We ran r2SCAN meta-GGA on Ga2AlInAs2Sb2 [C2/m] and found that its ΔE_mix vs. P2/m GaAlAsSb and P2/m GaInAsSb is -3.254 meV per atom.